formula, space group, case, functional, remark, net magnetic moment μ [Bohr magnetons per atom]
tetragonal Fr₂MnI₂Cl₄, I4/mmm, "under biaxial strain of +1% in the (001) plane, other dimensions fixed", r2SCAN+rVV10, -, 0.33
cubic Ti₂CoPb, F4̄3m, cell parameters taken from Ti₂CoAl, WC, -, 0.69
orthorhombic Mn₂RhB₂, Cmmm, -, vdW-DF-cx, -, 1.11
trigonal vanadium ditelluride, P3̄m1, cell parameters taken from SnTe₂, rVV10, -, 0.57
tetragonal OsAgO₄, I4̄, -, optB86b-vdW, -, 0.11
trigonal HfRePtSe₆, P3m1, cell parameters taken from HfZrPtSe₆, mBEEF, -, 0.29
monoclinic MgCuF₄, P2₁/c, -, MS2, -, 0.17
Ce3CrN, Pm-3m, -, PBEsol+SOC, -, 0.42
EuNiZnAl2, Fmm2, -, WC, -, 1.37
tetragonal CeCuOS, P4/nmm, -, LDA, -, 0.24
Mg4Mn4Si3Ge, I4mm, -, HSE, not the ground state, 1.36
rhombohedral BaCoF₆, R3̄m, -, mBEEF, -, 0.62